Fe2NiAs (I4/mmm), P substituting for As, 1 in 9 by r²SCAN => N(E) within ~0.4 eV of E_F 0.413 states/eV per atom, spin polarisation in the vicinity of the Fermi level -16.38 %, cell spin magnetic moment 53.38 μB, highest spin magnetic moment among all atomic sites 2.881 μB
zirconium(I) chloride, neutral V_Zr center in a sheet, 36-atom cell by r²SCAN+SOC => N(E) within ~0.4 eV of E_F 0.410 states/eV per atom
orthorhombic molybdenum monophosphide (Pnma, #62) by HSEsol => N(E) within ~0.4 eV of E_F 0.359 states/eV per atom
cubic InNiSb (F4̄3m, #216) by rVV10 (remark: doubtful) => N(E) within ~0.4 eV of E_F 0.361 states/eV per atom
trigonal Li₁₄MnCuO₉ (P3, #143), neutral V_Li center (site 4 of 6), 25-atom cell by r²SCAN => N(E) within ~0.4 eV of E_F 0.271 states/eV per atom, spin polarisation in the vicinity of the Fermi level 20.38 %, cell spin magnetic moment 3.211 μB, highest spin magnetic moment among all atomic sites 2.707 μB
hexagonal Hf₁₀In₃Sb₃ (P6̄2m, #189) by HSE => N(E) within ~0.4 eV of E_F 0.454 states/eV per atom
Ba2Nb5O9 (P4/mmm), K substituting for Ba, 1 in 4 by r²SCAN => N(E) within ~0.4 eV of E_F 0.171 states/eV per atom
tetragonal Pd₄Zn₂SnGe (P4/mmm, #123), neutral V_Pd center, 32-atom cell by optB88-vdW => N(E) within ~0.4 eV of E_F 0.371 states/eV per atom
Pd3Te4 (Fd-3m), S substituting for Te, 12.5% S by HSE => N(E) within ~0.4 eV of E_F 0.421 states/eV per atom
Mg6Ag5Sn (C2/m) by MS-B86bl => N(E) within ~0.4 eV of E_F 0.281 states/eV per atom
orthorhombic Sr₂MnNi₃Ge₄ (C222, #21), Fe_Ni center (5-fold site), 1 in 9 by WC => N(E) within ~0.4 eV of E_F 0.665 states/eV per atom, spin polarisation in the vicinity of the Fermi level -5.42 %, cell spin magnetic moment 11.11 μB, highest spin magnetic moment among all atomic sites 3.208 μB
tetragonal Ti₂SiAs₃ (P4̄m2, #115), neutral V_Si center, 24-atom cell by optB86b-vdW => N(E) within ~0.4 eV of E_F 0.378 states/eV per atom
trigonal Mg₃Au (P31m, #157), Ag_Au center, 1 in 18 by HISS => N(E) within ~0.4 eV of E_F 0.239 states/eV per atom
monoclinic Sr₂LaCu₉ (C2/m, #12), Zn_Cu center (site 3 of 3), 1 in 27 by r²SCAN+SOC => N(E) within ~0.4 eV of E_F 0.495 states/eV per atom
TaTi2Sn2Se10 (C2/m) by OFR2 => N(E) within ~0.4 eV of E_F 0.322 states/eV per atom
tetragonal Ti₅Sb₃ (I4/mcm, #140) by HSE => N(E) within ~0.4 eV of E_F 0.681 states/eV per atom
PtSeTe (P3m1), neutral Pt-on-Se antisite, 27-atom cell by r²SCAN+rVV10 => N(E) within ~0.4 eV of E_F 0.264 states/eV per atom
hexagonal ZrPt₃Al₂ (P6₃/mmc, #194) by optPBE-vdW => N(E) within ~0.4 eV of E_F 0.433 states/eV per atom
monoclinic YCu₂O₄ (C2/c, #15), P_O center, 1 in 16 by HSE => N(E) within ~0.4 eV of E_F 0.000 states/eV per atom, cell spin magnetic moment 5 μB, highest spin magnetic moment among all atomic sites 0.712 μB
φ-AgIn₂, Au_In center, 1 in 16 by GGA-PBEsol => N(E) within ~0.4 eV of E_F 0.370 states/eV per atom
L12 MnPt3 (Pm-3m), Ni substituting for Mn, 1 in 8 by DFT-LDA (remark: doubtful) => N(E) within ~0.4 eV of E_F 1.051 states/eV per atom, spin polarisation in the vicinity of the Fermi level 36.26 %, cell spin magnetic moment 27.87 μB, highest spin magnetic moment among all atomic sites 3.565 μB
In3Cu2Co2Sb3 (P3m1), Ru substituting for Co (next to 1 Cu, 1 In and 6 Sb), 1 in 6 by BLYP => N(E) within ~0.4 eV of E_F 0.500 states/eV per atom
orthorhombic Pd₃Sb₂ (Ibam, #72) by HSEsol => N(E) within ~0.4 eV of E_F 0.315 states/eV per atom
tetragonal TaPt₆Ga (P4/mmm, #123) by optB88-vdW => N(E) within ~0.4 eV of E_F 0.324 states/eV per atom
monoclinic Mn₃CoIr₂Si₆ (C2/m, #12) by GGA-PBEsol => N(E) within ~0.4 eV of E_F 0.384 states/eV per atom, modulus of rigidity (Hill average) 95.86 GPa, Young's modulus E in the Hill approximation 255.8 GPa, highest phonon frequency at q = 0 for the cell used in the calculation 402.0 1/cm, mixing energy relative to MnCoSi₂ and MnIrSi₂ in the P4/mmm structure 10.45 meV atom⁻¹, ν (Hill average) 0.334
orthorhombic La₃Pt₂Cu₂Ge₄ (Immm, #71) by r²SCAN+SOC => N(E) within ~0.4 eV of E_F 0.579 states/eV per atom
Ba3MgCd3Au4 (Cm) by GGA-PBEsol => N(E) within ~0.4 eV of E_F 0.520 states/eV per atom, mixing energy relative to Ba₃Mg₄Au₄ and Ba₃Cd₄Au₄ in the Immm structure -5.846 meV atom⁻¹
tetragonal Ga₂Sn₂Bi (I4/mmm, #139), neutral V_Ga center, 25-atom cell by GGA-PBEsol => N(E) within ~0.4 eV of E_F 0.531 states/eV per atom
trigonal Hf₃Fe₂In₃ (P31m, #157), Ga_In center, 1 in 9 by TASK => N(E) within ~0.4 eV of E_F 0.663 states/eV per atom
tetragonal CrPd₉Au₂ (P4/mmm, #123), In_Au center, 1 in 4 by AM05 (remark: not the ground state; doubtful) => N(E) within ~0.4 eV of E_F 1.188 states/eV per atom, cell spin magnetic moment 6.162 μB
Sc3ZrGa12 (P4/mmm) by BEEF-vdW => N(E) within ~0.4 eV of E_F 0.369 states/eV per atom
NbCrCo (Amm2), neutral Nb-on-Co antisite (next to 4 Co, 2 Cr and 6 Nb), 36-atom cell by r²SCAN+rVV10 => N(E) within ~0.4 eV of E_F 1.124 states/eV per atom